{"compound": "CaPd4In3", "space_group": "Im-3m, no. 229", "system": "wavelength: 633, thickness: 10", "method": "DFT (PBE)", "chroma in the L*a*b* color space": 8, "planar-surface αs [%]": 33, "light transmittance τv of a layer of thickness 10 nm under daylight illumination [%]": 40, "spectral bandwidth of optical hyperbolicity [eV]": 0.00, "polarised reflectance contrast ΔR at 633 nm [points]": 0}
{"compound": "NaAlSiO4", "space_group": "I-4, no. 82", "lab value": "NaAlSiO4 (nepheline, P63): formation enthalpy -2092.8 kJ/mol (298 K)", "method": "DFT (r2SCAN)", "formation enthalpy [eV/atom]": -2.97}
{"compound": "HfRh2Cd", "space_group": "Fm-3m, no. 225", "method": "DFT (PBEsol)", "formation enthalpy [eV/atom]": -0.67}
{"compound": "Mo3RuP2", "space_group": "Pmc21", "method": "DFT (r2SCAN)", "crystal density [g/cm^3]": 8.90, "E_coh [eV/atom]": 5.38, "N(EF) [per eV per atom]": 0.459}
{"compound": "Ra2CuCd", "space_group": "R3m, no. 160", "method": "isotropic Eliashberg theory in r2SCAN", "r2SCAN-based critical temperature within the isotropic Migdal–Eliashberg formalism [K]": 0.0}
{"compound": "tetragonal BiOBr", "space_group": "P4/nmm, no. 129", "method": "DFT (r2SCAN)", "net magnetic moment μ [Bohr magnetons per atom]": 0.00}
{"compound": "NaPtSb", "space_group": "F-43m, no. 216", "system": "wavelength: 633, thickness: 10", "method": "DFT (PBEsol)", "⟨σ_abs⟩/V over the 400–700 nm band for a small sphere in H₂O [μm² per μm³]": 42.0, "⟨σ_abs⟩/V over the 700–1350 nm band for a small sphere in H₂O [μm² per μm³]": 3.4, "⟨ε2^inter⟩ (λ = 800–2500 nm)": 21.7}
{"compound": "TeO2", "space_group": "P-421m, no. 113", "method": "DFT (r2SCAN)", "m*_DOS,e [m₀]": 2.49, "effective electron mass mn* in the direction of lowest mass [m₀]": 0.68, "effective electron mass mn* in the direction of largest mass [m₀]": 2.39, "splitting between the lowest and next conduction bands at the conduction band minimum [eV]": 0.00, "density of states effective mass of holes mdh [m₀]": 2.14, "minimum eigenvalue of the hole effective-mass tensor [m₀]": 0.86}
{"compound": "La2GeI2", "space_group": "P-3m1, no. 164", "method": "r2SCAN+rVV10", "exfoliation energy per unit area [meV/Å^2]": 12.1}
{"compound": "TlCa2Nb3O10", "space_group": "P21/c, no. 14", "method": "DFT (r2SCAN)", "crystal density [g/cm^3]": 5.42, "E_hull (compound itself excluded from the hull) [meV atom⁻¹]": 8, "E_coh [eV/atom]": 6.29}
{"compound": "LiHSe", "space_group": "Ama2, no. 40", "method": "r2SCAN, averaged at 300 K", "average hole effective mass [m₀]": 0.90}
{"compound": "HgF2", "space_group": "P-62m, no. 189", "method": "r2SCAN+D4", "net magnetic moment μ [Bohr magnetons per atom]": 0.00}